Calculations on Ag_Pt at the ISF on the (111) plane in Pt (Fm-3m, No. 225) with DFT-r2SCAN (remark: not checked against measurements) yield a segregation energy at the site closest to the fault plane (negative = bound) of -0.067 eV.

With r2SCAN (VASP), we obtain for Sc on Al's site at the intrinsic stacking fault on (111) in AlSb (F-43m) (charge 0) (remark: not checked against measurements) a segregation energy at the site closest to the fault plane (negative = bound) of -0.075 eV and a change in the fault energy per 1% of sites (of the Al sites, estimated for a dilute random solution) of -1.1 mJ/m².

With DFT-r2SCAN, we obtain for zinc on an indium site at an antiphase domain boundary lying on (110) in InAs (F-43m, No. 216) (with an in-plane translation away from the ideal structure, q = -1) (remark: not checked against measurements) a segregation energy at the site closest to the fault plane (negative = bound) of 0.106 eV and a segregation energy at the lowest-energy site near the fault (negative = bound) of -0.016 eV.

With r2SCAN (VASP), we obtain for N_Sb at the ISF on the (111) plane in InSb (F-43m, No. 216) (net charge 0 e) (remark: not checked against measurements; the reference site may not be converged) a segregation energy at the site closest to the fault plane (negative = bound) of 0.019 eV.

Calculations on interstitial Li at the intrinsic stacking fault on (111) in GaSb (F-43m) (charge +1) with HSE06 on r2SCAN geometries (remark: not checked against measurements) yield a minimum segregation energy over sites in the planar fault, for the side of the polar fault on which the defect has the lower energy, negative if bound to the fault of 0.003 eV and a minimum segregation energy over sites near the planar fault, for the side of the polar fault on which the defect has the lower energy, negative if bound to the fault of -0.006 eV.

With RPBE on r2SCAN geometries, we obtain for Ir on Nb's site at the coherent twin boundary on (112) in Nb (Im-3m) (after sliding sideways from the ideal structure) (remark: not checked against measurements) a segregation energy at the site closest to the fault plane (negative = bound) of 0.143 eV and a segregation energy at the lowest-energy site near the fault (negative = bound) of 0.111 eV.

With RPBE on r2SCAN geometries, we obtain for Zn solute atom at an Ru lattice site near the I1 SF on (0001) of Ru (P63/mmc, No. 194) (remark: not checked against measurements; the reference site may not be converged) a segregation energy at the site closest to the fault plane (negative = bound) of -0.297 eV.

Calculations on In on Al's site at the intrinsic stacking fault on (111) in AlAs (F-43m) (charge 0) with PBEsol on r2SCAN geometries (remark: not checked against measurements) yield a segregation energy at the site closest to the fault plane (negative = bound) of -0.010 eV.

Calculations on substitutional Ru at the Si site 3.0 Å below the Co/Si-terminated CoSi(100) surface with r2SCAN+rVV10 on rescaled rev-vdW-DF2 geometries (remark: the same calculation in rev-vdW-DF2 missed its lab check on pure metals; the slab may have a lower magnetic state) yield a segregation energy relative to the equivalent site 4.4 Å below the surface (negative if this site is favored) of -0.09 eV.

With HSE06 on r2SCAN geometries, we obtain for Ga solute atom at an In lattice site near the I1 SF on (0001) of InN (P63mc, No. 186) (net charge 0 e) (remark: not checked against measurements) a segregation energy at the site closest to the fault plane (negative = bound) of 0.020 eV and a segregation energy at the lowest-energy site near the fault (negative = bound) of 0.000 eV.

Calculations on N on an interstitial site at the deformation-type I2 stacking fault on (0001) in Ti (P63/mmc, No. 194) with PBEsol on r2SCAN geometries (remark: not checked against measurements) yield a segregation energy at the lowest-energy site in the fault (negative = bound) of -0.105 eV.

With RPBE on r2SCAN geometries, we obtain for zinc on the iridium sublattice at the γ_us configuration for (111) slip by 1/6[11-2] in Ir (Fm-3m, No. 225) (remark: not checked against measurements) a segregation energy at the site closest to the fault plane (negative = bound) of -0.172 eV.

With PBEsol on r2SCAN geometries, we obtain for the Ti vacancy at the stacking fault on (001) in TiSi2 (Fddd) (with a shift of 1/4[110], axes b < a < c) (remark: not checked against measurements) a segregation energy at the site closest to the fault plane (negative = bound) of 0.012 eV and a segregation energy at the lowest-energy site near the fault (negative = bound) of -0.058 eV.

Calculations on Fe_Au at the ISF on the (111) plane in Au (Fm-3m, No. 225) with DFT-r2SCAN (remark: not checked against measurements; an electronic state is unsure) yield a segregation energy at the site closest to the fault plane (negative = bound) of 0.046 eV and a segregation energy at the lowest-energy site near the fault (negative = bound) of 0.004 eV.

Calculations on Li solute atom at an Al lattice site, coherent TB on (111), in Al (Fm-3m, No. 225) with RPBE on rescaled r2SCAN geometries (VASP) (remark: not checked against measurements) yield a segregation energy at the site closest to the fault plane (negative = bound) of 0.041 eV and a segregation energy at the lowest-energy site near the fault (negative = bound) of -0.024 eV.

Calculations on the P vacancy at the coherent twin boundary on (111) in GaP (F-43m) (a rotation twin, charge +1) with r2SCAN (VASP) (remark: not checked against measurements; uncertain by about 0.005 eV from the potential step across the fault) yield a dopant segregation energy at the site closest to the fault plane, taken from the side of the polar fault with the lower dopant energy, negative values meaning segregation is favored of -0.014 eV and a minimum segregation energy over sites near the planar fault, for the side of the polar fault on which the defect has the lower energy, negative if bound to the fault of -0.049 eV.

Calculations on Pd on Mo's site at the top of the slip by 1/2[11-1] on (112) in Mo (Im-3m) with DFT-r2SCAN (remark: not checked against measurements) yield a segregation energy at the site closest to the fault plane (negative = bound) of -1.025 eV.

Calculations on interstitial copper at a coherent (111) twin boundary in CdTe (F-43m, No. 216) (rotational twin, defect charge q = +1) with DFT-r2SCAN (remark: not checked against measurements) yield a minimum segregation energy over sites in the planar fault, for the side of the polar fault on which the defect has the lower energy, negative if bound to the fault of -0.034 eV.

With RPBE on r2SCAN geometries, we obtain for Ta on Cu's site at the extrinsic stacking fault on (111) in Cu (Fm-3m) (remark: not checked against measurements) a segregation energy at the site closest to the fault plane (negative = bound) of -0.028 eV.

With PBEsol on r2SCAN geometries, we obtain for interstitial helium at a coherent (112) twin boundary in W (Im-3m, No. 229) (remark: not checked against measurements; may not be converged with the cell's size) a segregation energy at the lowest-energy site in the fault (negative = bound) of -1.123 eV.

With DFT-r2SCAN, we obtain for Mo-site Si at a (110) planar stacking fault (SF) in MoSi2 (I4/mmm, No. 139) (R = 1/4[1-11]) (remark: not checked against measurements; the reference site may not be converged) a segregation energy at the site closest to the fault plane (negative = bound) of -0.625 eV.

Calculations on W in place of one N atom in the top plane of the N-terminated ε-TaN(10-11) surface (W moves off-site on relaxation) with RPBE on rescaled rev-vdW-DF2 geometries (remark: the same calculation in rev-vdW-DF2 missed its lab check on pure metals; reference state: metastable, as a structure with a displaced host atom lies over 1 eV lower) yield a segregation energy relative to the equivalent site 4.8 Å below the surface (negative if this site is favored) of -4.89 eV.

With r2SCAN (VASP), we obtain for interstitial H at the coherent twin boundary on (111) in Ge (Fd-3m) (charge +1) (remark: not checked against measurements) a segregation energy at the lowest-energy site in the fault (negative = bound) of -0.097 eV.

Calculations on B solute atom at an Si lattice site, coherent TB on (111), in SiC (F-43m, No. 216) (rotational twin, defect charge q = -1) with DFT-r2SCAN (remark: not checked against measurements) yield a dopant segregation energy at the site closest to the fault plane, taken from the side of the polar fault with the lower dopant energy, negative values meaning segregation is favored of 0.022 eV and a minimum segregation energy over sites near the planar fault, for the side of the polar fault on which the defect has the lower energy, negative if bound to the fault of 0.002 eV.

Calculations on B_Ga at the ESF on the (111) plane in GaAs (F-43m, No. 216) (net charge 0 e) with r2SCAN (VASP) (remark: not checked against measurements) yield a segregation energy at the site closest to the fault plane (negative = bound) of 0.000 eV and a segregation energy at the lowest-energy site near the fault (negative = bound) of -0.007 eV.

With PBEsol on r2SCAN geometries, we obtain for ruthenium on an aluminum site at an antiphase domain boundary lying on (110) in AlNi (Pm-3m, No. 221) (1/2[1-11] translation, with the structure then moved off ideal parallel to the fault plane) (remark: not checked against measurements; the reference site may not be converged) a segregation energy at the site closest to the fault plane (negative = bound) of -0.389 eV.

Calculations on Zr on Al's site at the intrinsic stacking fault on (111) in AlP (F-43m) (charge +1) with r2SCAN (VASP) (remark: not checked against measurements; uncertain by about 0.005 eV from the potential step across the fault) yield a dopant segregation energy at the site closest to the fault plane, taken from the side of the polar fault with the lower dopant energy, negative values meaning segregation is favored of -0.065 eV and a minimum segregation energy over sites near the planar fault, for the side of the polar fault on which the defect has the lower energy, negative if bound to the fault of -0.066 eV.

Calculations on the He interstitial at the (10-10) IDB* inversion domain boundary in AlN (P63mc, No. 186) (net charge 0 e) with PBEsol on r2SCAN geometries (remark: not checked against measurements) yield a segregation energy at the lowest-energy site in the fault (negative = bound) of -0.291 eV.

Calculations on Ti solute atom at an In lattice site, coherent TB on (111), in InP (F-43m, No. 216) (rotational twin, defect charge q = +1) with PBEsol on rescaled r2SCAN geometries (VASP) (remark: not checked against measurements; uncertain by about 0.005 eV from the potential step across the fault) yield a dopant segregation energy at the site closest to the fault plane, taken from the side of the polar fault with the lower dopant energy, negative values meaning segregation is favored of -0.035 eV.

With HSE06 on r2SCAN geometries (VASP), we obtain for substitutional As on the Si site at the I3 (T2) (0001) stacking fault in Si (P63/mmc, No. 194) (net charge +1 e) (remark: not checked against measurements) a segregation energy at the site closest to the fault plane (negative = bound) of -0.021 eV.

Calculations on the Zn_Ir defect 0.8 Å beneath the Si-terminated (011) surface of IrSi (cell edges b₀ < a₀ < c₀) with BEEF-vdW on rescaled rev-vdW-DF2 geometries (remark: the same calculation in rev-vdW-DF2 missed its lab check on pure metals; reference state: a whole plane shifted sideways, so it may depend on the slab's size) yield a segregation energy relative to the equivalent site 3.5 Å below the surface (negative if this site is favored) of -0.38 eV.

With RPBE on r2SCAN geometries, we obtain for silver on the rhodium sublattice at the γ_us configuration for (111) slip by 1/6[11-2] in Rh (Fm-3m, No. 225) (remark: not checked against measurements) a segregation energy at the site closest to the fault plane (negative = bound) of -0.181 eV.